ScTiCo6 [Fm-3m, #225]; r2SCAN; bulk modulus B0 167 GPa
CaCePaO5F [Cm, #8]; r2SCAN; bulk modulus B0 158 GPa
Ta3Mn3C [P4/mmm, #123]; r2SCAN; bulk modulus B0 150 GPa
Fe5SiB2 [I4/mcm, #140]; r2SCAN; bulk modulus B0 205 GPa
Mg3V2O5 [P21/m, #11]; r2SCAN+U; bulk modulus B0 173 GPa
ScPtSi [Pnma, #62]; r2SCAN; bulk modulus B0 161 GPa
Fe3As [P63/mmc]; r2SCAN; bulk modulus B0 143 GPa
Cs2CoO3 [Cmcm, #63]; r2SCAN; bulk modulus B0 36 GPa